tetragonal AlAu2InTi2 in P-4m2, no. 115
functional: HSEsol+SOC
elastic constant C13: 108.2 GPa
elastic constant C33: 197.3 GPa
elastic constant C44: 75.05 GPa
Poisson's ratio (Hill average): 0.306
longitudinal speed of sound in a polycrystal: 4.883 km/s
transverse speed of sound in a polycrystal: 2.579 km/s